{"compound": "trigonal RuRh7Pt4", "space_group": "P-3m1", "system": "Al incorporated on the Pt sublattice (site 1 of 2), Al doping level: 25%", "method": "HSE12s+SOC", "average DOS within approximately ±0.4 eV of the Fermi level [states/eV per atom]": 0.814}
{"compound": "orthorhombic Nb3Ir5", "space_group": "Amm2", "method": "DFT (r2SCAN)", "average DOS within approximately ±0.4 eV of the Fermi level [states/eV per atom]": 0.629, "shear modulus (VRH average) [GPa]": 143.8, "polycrystalline Young's modulus (Hill) [GPa]": 370.8, "VRH Poisson's ratio": 0.289, "polycrystalline longitudinal sound velocity [km/s]": 5.380, "polycrystalline transverse sound velocity [km/s]": 2.930}